Simulation summary

Within r²SCAN+U+rVV10, CrOCl (Pmmn) is found to have a volume per atom of 15.8 Å3/atom.
Sc₂WO₆ (P4₂/mnm) was studied in r2SCAN, where its magnetization M equals 0.00 Bohr magnetons per atom.
LiScS₂ (R3̄m) was studied in r²SCAN+rVV10, where its DOS effective mass of electrons m_de equals 1.57 mₑ, its valence-band DOS effective mass equals 2.10 mₑ, its closest approach in energy of the next band to the lowest conduction band in the vicinity of the CBM equals 1.95 eV, its lightest principal electron mass equals 0.54 mₑ, its electron effective mass in the heaviest direction equals 0.77 mₑ and its energy separation between the CBM and the opposite-spin conduction band edge equals 0.00 eV.
Within r2SCAN, BaZnGeS₄ (I222) is found to have a magnetization M of 0.00 Bohr magnetons per atom.